Calculated properties

SevenNet-l3i5 (machine-learned potential) gives the (100) surface plane of Ni₆GeTe₂ (I4mm, tetragonal) (thickness t = 7.4 Å) a γ_surf of 0.80 J/m^2.
r2SCAN+rVV10 gives the (001) surface plane of CaCo₄Sn₆ (I-42m, tetragonal) (thickness t = 13.9 Å) a γ_surf of 1.26 J/m^2.
PET-MAD-S 1.6 (machine-learned potential) predicts that the (11-20) surface plane of ScTaN₂ (P6₃/mmc, hexagonal) (thickness t = 4.6 Å) has a γ_surf of 3.12 J/m^2.
HISS gives the (11-20) surface plane of PdAuBi₆ (R-3, rhombohedral) (thickness t = 7.0 Å) (remark: doubtful: it includes the strain energy of another functional's geometry) a γ_surf of 0.34 J/m^2.
HSE06 predicts that the (001) surface of Sc5Co2 (C2/c) (12.6 Å film) (remark: doubtful: it includes the strain energy of another functional's geometry) has a γ_surf of 1.38 J/m^2.
r2SCAN predicts that the (10-10) surface plane of Sc₂Fe₃Si (P6₃/mmc, hexagonal) (thickness t = 8.5 Å) (remark: doubtful) has a γ_surf of 1.93 J/m^2.
HSE06 predicts that the (110) surface plane of RhPd₅ (P4/mmm, tetragonal) (thickness t = 5.8 Å) (remark: doubtful: it includes the strain energy of another functional's geometry) has a γ_surf of 1.64 J/m^2.
HSE06 gives the (100) surface plane of YCo₂AlC (Cmcm, orthorhombic) (thickness t = 3.8 Å) (remark: doubtful: it includes the strain energy of another functional's geometry) a γ_surf of 2.02 J/m^2.
PBEsol predicts that the (010) surface plane of Mg₂CuNiGe₂ (Ibam, orthorhombic) (thickness t = 12.3 Å) has a γ_surf of 0.92 J/m^2.
r2SCAN predicts that the (11-20) surface plane of MgCd₃ZnTe₅ (R3m, rhombohedral) (thickness t = 4.5 Å) has a γ_surf of 0.24 J/m^2.
PET-OMAD-S (machine-learned potential) gives the (100) surface plane of Ba₂TaAs₃ (Cmcm, orthorhombic) (thickness t = 6.4 Å) a γ_surf of 0.56 J/m^2.
optB88-vdW predicts that the (001) surface plane of La₂IrRhB₂N₂ (P-4m2, tetragonal) (thickness t = 22.5 Å) (remark: doubtful: it includes the strain energy of another functional's geometry) has a γ_surf of 1.21 J/m^2.
r2SCAN gives the (11-20) surface plane of Mn₂Co₂SiGe (P-6m2, hexagonal) (thickness t = 6.0 Å) (remark: doubtful: it includes the strain energy of another functional's geometry) a γ_surf of 1.71 J/m^2.
r2SCAN+rVV10 predicts that the (10-10) surface plane of Mo₃Co₃Al₂ (R32, rhombohedral) (thickness t = 6.0 Å) (remark: doubtful: it includes the strain energy of another functional's geometry) has a γ_surf of 2.70 J/m^2.
WC predicts that the (100) surface plane of CaFeNiAs₂ (I-4m2, tetragonal) (thickness t = 4.0 Å) (remark: not the ground state; doubtful: it includes the strain energy of another functional's geometry) has a γ_surf of 1.18 J/m^2.
r2SCAN+SOC gives the (101) surface plane of MoSi2-type Au₂Al (I4/mmm, tetragonal) (thickness t = 6.2 Å) a γ_surf of 1.26 J/m^2.
AM05 predicts that the (100) surface plane of Ga₄NPAs₂ (I-42m, tetragonal) (thickness t = 5.3 Å) (remark: doubtful: it includes the strain energy of another functional's geometry) has a γ_surf of 0.93 J/m^2.
r2SCAN+SOC predicts that the (110) surface plane of Ba₂As (Fm-3m, cubic) (thickness t = 13.6 Å) (remark: doubtful: it includes the strain energy of another functional's geometry) has a γ_surf of 0.48 J/m^2.
PBEsol predicts that the (111) surface plane of EuPd₃ (Pm-3m, cubic) (thickness t = 4.7 Å) has a γ_surf of 1.24 J/m^2.
r2SCAN+SOC predicts that the (001) surface plane of Ti₅NbAl₆ (Immm, orthorhombic) (thickness t = 11.9 Å) (remark: doubtful: it includes the strain energy of another functional's geometry) has a γ_surf of 1.75 J/m^2.
r2SCAN predicts that the (010) surface plane of Ag₂HgGeSe₃Te (Cm, monoclinic) (thickness t = 4.2 Å) has a γ_surf of 0.32 J/m^2.
optPBE-vdW gives the (110) surface plane of SrAg₂Te₂ (C2/c, monoclinic) (thickness t = 9.7 Å) (remark: doubtful: it includes the strain energy of another functional's geometry) a γ_surf of 0.38 J/m^2.
PET-MAD-S 1.6+D3(BJ) (machine-learned potential) predicts that the (110) surface plane of NaBaHgBi (F-43m, cubic) (thickness t = 5.7 Å) has a γ_surf of 0.44 J/m^2.
HSE06 gives the (100) surface of InGa4P4Sb (Imm2) (4.0 Å film) a γ_surf of 0.51 J/m^2.